InSb(110) surface without adsorbates, reaction Ga(CH3)3(g) → Ga(CH3)2* + CH3* (dissociative adsorption; Ga(CH3)2 goes to the Sb atom and CH3 to the In atom) at two bonded surface atoms (bare In and bare Sb), 1.80 nm² cell
functional: r²SCAN+rVV10
Ga-Sb internuclear distance across the new bond in the optimized product structure: 2.61 angstrom
C-In internuclear distance across the new bond in the optimized product structure: 2.18 angstrom